Simulation summary

With r2SCAN ΔSCF on r2SCAN+rVV10 geometries, we obtain for a surface Ta atom (bonded to 5 N, and to C of the adsorbate; 0.4 Å below the adsorbate-free surface's top heavy atom; one of 2 alike) beside reacted CF3 (split into CF2 (on Ta) and F (on Ta)) on distorted cubic TaN(100) without adsorbates (0.65 nm⁻² coverage) (remark: its lab check passed, but had no case like this; the thin slab distorts; the surface is metastable, as it has a lower form; the slab is probably too thin, so it may be 0.4 eV off; other products may be lower) a tantalum 4f7/2 core-electron binding energy shift (ΔCEBE) from the same level in the substrate of -0.48 eV, an initial-state contribution to the Ta 4f7/2 core-level shift relative to the substrate peak of -0.61 eV and a final-state component of the Ta 4f7/2 CLS (referenced to the substrate line) of 0.13 eV.

Calculations on a Ta atom (in C12H29N3Ta; bonded to 3 N, and to 2 O of the surface) of the adsorbed product of the step O-H* + Ta(NtBu)(NEt2)3 → O-Ta(NtBu)(NEt2)2* + HNEt2 on hydroxylated m-HfO2(-111) with terminal and bridging OH coverages of 2.3 and 2.3 nm⁻² (0.76 nm⁻² coverage) with PBEsol ΔSCF on r2SCAN+rVV10 geometries (remark: not checked against measurements; the product may have lower forms; less sure for a transition metal in a compound) yield a core-level Ta 4f7/2 binding-energy shift (relative to Ta bonded to 4 N in gaseous Ta(NtBu)(NEt2)3) of 1.11 eV.